DFT results

* surface step CHCHCHCHC* + O* → CCHCHCHC* + OH* on the (0001) face of ruthenium: optB88-vdW//rev-vdW-DF2 (remark: not checked against measurements) energy change of the surface reaction, each species adsorbed on its own 0.29 eV